First-principles data

DFT-r2SCAN gives an O atom (bonded to 2 In and 1 Ga; to 3 In and 1 Ga without the defect; 3.25 Å from the defect) at interstitial H (charge +1; as a hydroxyl; nearest metals In at 2.6 Å, In at 2.7 Å, Ga at 3.0 Å, Ga at 3.0 Å and Zn at 3.4 Å) in amorphous-phase InGaZnO₄ (remark: not checked against measurements; a learned potential made the glass; without the cell's charged background, about 0.2 eV higher per unit of positive charge; with the core hole its sign may differ) an initial-state oxygen 1s core-electron binding energy minus its mean value in the film without defects of -0.34 eV and an initial-state O 1s core-level binding energy shift relative to the same atom in the defect-free structure of -0.28 eV.